Task: estimate the DFT-PBE result for In2CdSe2Te2 in C2.
Answer: computed smallest direct gap 0.718 eV

Task: estimate the SevenNet-l3i5 (machine-learned potential) result for SrPbZr2O6 in Pmm2.
Answer: formation energy per atom -2.8 eV per atom

Task: estimate the DFT-PBEsol result for Al2Ta in P6222.
Answer: N(E) within ~0.2 eV of E_F 0.684 states/eV per atom

Q: What does MACE-MPA-0 (machine-learned potential) give for GaLiCs2Cl6 in R-3m?
A: The formation energy per atom is -1.8 eV per atom.

Q: What does DFT-PBE give for PbAgPt in Imma?
A: The N(E) within ~0.2 eV of E_F is 0.657 states/eV per atom.

Task: estimate the DFT-PBE result for Al5P2As2Sb in I-4m2 (remark: doubtful).
Answer: electron effective mass 0.45 m_e

Q: What does DFT-PBE give for Nb5C2N3 in R-3m ((10-10)-plane biaxial strain: +0.5%)?
A: The E_strain is 0.844 meV atom⁻¹ and the half-trace of the in-plane stress tensor (compression negative) is 2.619 GPa.

Q: What does PBE0@PBE give for InGaAl2N4 in P1?
A: The computed electronic band gap is 3.6 eV.